{"compound": "volume diffusion of argon in ruthenium", "method": "PBEsol", "remark": "the same calculation in r2SCAN missed its lab check", "diffusion barrier of the Ar_RuV_Ru pair [eV]": 3.18}